First-principles data

formula; symmetry; method; remark; E − E(C2/m ordering) [meV per atom]
triclinic CaNa₂O₄Zr; No. 1; hybrid DFT (HSE06); doubtful: it includes the strain energy of another functional's geometry; 9.007
monoclinic N₂ScY; No. 8; DFT (LDA); doubtful: it includes the strain energy of another functional's geometry; -5.268